DFT results

formula & system & method & remark & Ga-Cl distance in the product between the atoms that were meant to bond [Å] \\
\hline
amorphous InGaZnO₄ with a surface OH concentration of 6.9 × 10¹⁴ cm⁻² & etch step *Ga + *OH + HCl(g) + H2O(g) → *Ga-Cl + H2O(g) + H2O(g) (HCl turning OH into H2O, with H2O as the proton's relay, with its Cl going to Ga), 1.16 nm² surface cell & r2SCAN+rVV10 & one patch of a glass that a learned potential made; the surface is metastable, as it has a lower form & 3.87 \\